DFT results

La6WO12 (R-3, rhombohedral), temperature: 300, mass of: W, mass: 92.9 by Boltzmann equation in PET-MAD, on a structure that the potential relaxed and DFT didn't, with W's mass set to 92.9 -> direction-averaged lattice thermal conductivity κ_lat at 300 K from the phonon BTE with a machine learning potential and one element's atomic mass altered 2.71 W m⁻¹ K⁻¹, lattice thermal conductivity along the most conductive direction at 300 K from the Boltzmann transport equation (machine-learned potential, atomic mass of one element changed) 3.14 W m⁻¹ K⁻¹, lowest directional κL at 300 K from the phonon Boltzmann transport equation using a machine-learning interatomic potential, with one element's mass modified 2.50 W m⁻¹ K⁻¹, MLIP-BTE phonon thermal conductivity anisotropy factor (highest/lowest direction) at 300 K with one element's atomic mass modified 1.25, isotopically pure κ_lat at 300 K (orientational average, phonon BTE, machine-learned force field, mass substitution on one element) 2.71 W m⁻¹ K⁻¹, average fractional linewidth Γ/ω at T = 300 K from the ML-potential phonon BTE with a fictitious mass for one atomic species 3.40 %
ZnS (F-43m), temperature: 300, grain: 20, mass of: S, mass: 65.4 by Boltzmann equation in PET-MAD, on a structure that the potential relaxed and DFT didn't, with S's mass set to 65.4 -> direction-averaged lattice thermal conductivity κ_lat at 300 K from the phonon BTE with a machine learning potential and one element's atomic mass altered 25.18 W m⁻¹ K⁻¹, lattice thermal conductivity along the most conductive direction at 300 K from the Boltzmann transport equation (machine-learned potential, atomic mass of one element changed) 25.18 W m⁻¹ K⁻¹, lowest directional κL at 300 K from the phonon Boltzmann transport equation using a machine-learning interatomic potential, with one element's mass modified 25.18 W m⁻¹ K⁻¹, MLIP-BTE phonon thermal conductivity anisotropy factor (highest/lowest direction) at 300 K with one element's atomic mass modified 1.00, isotopically pure κ_lat at 300 K (orientational average, phonon BTE, machine-learned force field, mass substitution on one element) 26.80 W m⁻¹ K⁻¹, average fractional linewidth Γ/ω at T = 300 K from the ML-potential phonon BTE with a fictitious mass for one atomic species 0.84 %
zircon-type ScVO4, temperature: 300, grain: 20, mass of: Sc, mass: 88.9 by Boltzmann equation in PET-MAD, on a structure that the potential relaxed and DFT didn't, with Sc's mass set to 88.9 -> direction-averaged lattice thermal conductivity κ_lat at 300 K from the phonon BTE with a machine learning potential and one element's atomic mass altered 3.36 W m⁻¹ K⁻¹, lattice thermal conductivity along the most conductive direction at 300 K from the Boltzmann transport equation (machine-learned potential, atomic mass of one element changed) 3.76 W m⁻¹ K⁻¹, lowest directional κL at 300 K from the phonon Boltzmann transport equation using a machine-learning interatomic potential, with one element's mass modified 3.17 W m⁻¹ K⁻¹, MLIP-BTE phonon thermal conductivity anisotropy factor (highest/lowest direction) at 300 K with one element's atomic mass modified 1.19, isotopically pure κ_lat at 300 K (orientational average, phonon BTE, machine-learned force field, mass substitution on one element) 3.37 W m⁻¹ K⁻¹, average fractional linewidth Γ/ω at T = 300 K from the ML-potential phonon BTE with a fictitious mass for one atomic species 4.05 %
MgNiGe3O8 (R-3m, rhombohedral), temperature: 300, mass of: Ge, mass: 58.7 by Boltzmann equation in PET-OMat, on a structure that the potential relaxed and DFT didn't, with Ge's mass set to 58.7 -> direction-averaged lattice thermal conductivity κ_lat at 300 K from the phonon BTE with a machine learning potential and one element's atomic mass altered 10.71 W m⁻¹ K⁻¹, lattice thermal conductivity along the most conductive direction at 300 K from the Boltzmann transport equation (machine-learned potential, atomic mass of one element changed) 13.75 W m⁻¹ K⁻¹, lowest directional κL at 300 K from the phonon Boltzmann transport equation using a machine-learning interatomic potential, with one element's mass modified 4.62 W m⁻¹ K⁻¹, MLIP-BTE phonon thermal conductivity anisotropy factor (highest/lowest direction) at 300 K with one element's atomic mass modified 2.97, isotopically pure κ_lat at 300 K (orientational average, phonon BTE, machine-learned force field, mass substitution on one element) 10.91 W m⁻¹ K⁻¹, average fractional linewidth Γ/ω at T = 300 K from the ML-potential phonon BTE with a fictitious mass for one atomic species 2.10 %
GaPO4 (Cmcm), temperature: 300, mass of: Ga, mass: 49.4 by Boltzmann equation in PET-MAD, on a structure that the potential relaxed and DFT didn't, with Ga's mass set to 49.4 -> direction-averaged lattice thermal conductivity κ_lat at 300 K from the phonon BTE with a machine learning potential and one element's atomic mass altered 8.80 W m⁻¹ K⁻¹, lattice thermal conductivity along the most conductive direction at 300 K from the Boltzmann transport equation (machine-learned potential, atomic mass of one element changed) 11.22 W m⁻¹ K⁻¹, lowest directional κL at 300 K from the phonon Boltzmann transport equation using a machine-learning interatomic potential, with one element's mass modified 6.10 W m⁻¹ K⁻¹, MLIP-BTE phonon thermal conductivity anisotropy factor (highest/lowest direction) at 300 K with one element's atomic mass modified 1.84, isotopically pure κ_lat at 300 K (orientational average, phonon BTE, machine-learned force field, mass substitution on one element) 8.84 W m⁻¹ K⁻¹, average fractional linewidth Γ/ω at T = 300 K from the ML-potential phonon BTE with a fictitious mass for one atomic species 2.23 %
Na5YO4 (Pbca, orthorhombic), temperature: 300, mass of: Y, mass: 23.0 by Boltzmann equation in PET-MAD, on a structure that the potential relaxed and DFT didn't, with Y's mass set to 23 -> direction-averaged lattice thermal conductivity κ_lat at 300 K from the phonon BTE with a machine learning potential and one element's atomic mass altered 2.86 W m⁻¹ K⁻¹, lattice thermal conductivity along the most conductive direction at 300 K from the Boltzmann transport equation (machine-learned potential, atomic mass of one element changed) 2.91 W m⁻¹ K⁻¹, lowest directional κL at 300 K from the phonon Boltzmann transport equation using a machine-learning interatomic potential, with one element's mass modified 2.83 W m⁻¹ K⁻¹, MLIP-BTE phonon thermal conductivity anisotropy factor (highest/lowest direction) at 300 K with one element's atomic mass modified 1.03, isotopically pure κ_lat at 300 K (orientational average, phonon BTE, machine-learned force field, mass substitution on one element) 2.86 W m⁻¹ K⁻¹, average fractional linewidth Γ/ω at T = 300 K from the ML-potential phonon BTE with a fictitious mass for one atomic species 3.15 %